DFT results

formula  symmetry  system  method  result
HfPt2Au  P4/mmm, tetragonal  (110)-oriented surface, 9.7-Å-thick slab  LDA  average DOS within approximately ±0.2 eV of the Fermi level 0.405 states/eV per atom
Co4Ni  I4/m, tetragonal  -  PBEsol+SOC  average DOS within approximately ±0.2 eV of the Fermi level 1.052 states/eV per atom; largest atomic spin magnetic moment 1.611 Bohr magnetons; highest atom-resolved orbital moment mL in absolute value 0.068 Bohr magnetons
ZrTi4Co  P4/mmm  (110) surface, 8.3 Å film  PBEsol  average DOS within approximately ±0.2 eV of the Fermi level 1.284 states/eV per atom
SrIn5  P6/mmm, hexagonal  (10-10)-oriented surface, 17.9-Å-thick slab  HSEsol  average DOS within approximately ±0.2 eV of the Fermi level 0.505 states/eV per atom
NbPtGe  Pnma, orthorhombic  (010)-oriented surface, 3.9-Å-thick slab  r²SCAN  average DOS within approximately ±0.2 eV of the Fermi level 0.543 states/eV per atom
Ga3N2P  P3m1  -  PBEsol  average DOS within approximately ±0.2 eV of the Fermi level 0.068 states/eV per atom
Ni2Al5  -  (001) film, about 10 Å thick, with Ga for the outermost Al  r²SCAN  average DOS within approximately ±0.2 eV of the Fermi level 0.374 states/eV per atom
CaZr4Zn5  P4/mmm, tetragonal  (110)-oriented surface, 7.1-Å-thick slab  PBEsol  average DOS within approximately ±0.2 eV of the Fermi level 1.004 states/eV per atom
MgRhNiIn  F-43m, cubic  -  r²SCAN-L  average DOS within approximately ±0.2 eV of the Fermi level 0.560 states/eV per atom; average Fermi velocity 4.466 10⁵ m/s
NiAgZn4  -  (100)-cut slab, t_film ≈ 13 Å, surface ∥ parent {001}_tet, Li replacing the outermost Zn  r²SCAN  average DOS within approximately ±0.2 eV of the Fermi level 0.329 states/eV per atom
L12 NbRh3  -  (111)-oriented surface, 4.4-Å-thick slab  HSE12+SOC  average DOS within approximately ±0.2 eV of the Fermi level 0.633 states/eV per atom
LaScZn2  P4/mmm, tetragonal  -  AM05  average DOS within approximately ±0.2 eV of the Fermi level 1.032 states/eV per atom; average Fermi velocity 2.734 10⁵ m/s